Crystal, Case, Functional, Remark, Shortest Ta-Ta bond distance [Å], d_max(Ta–Ta) [Å], Ta–Cl(ads) bond length [Å]
clean Ta(110), "surface Ta atom (bonded to 10 Ta, and to Cl of the adsorbate; level with the adsorbate-free surface's top heavy atom; one of 4 alike) beside intact adsorbed MoCl5, coverage 0.81 × 10¹⁴ cm⁻²", r2SCAN+rVV10, "at best metastable, as a reacted form is lower", 2.73, 3.38, 2.59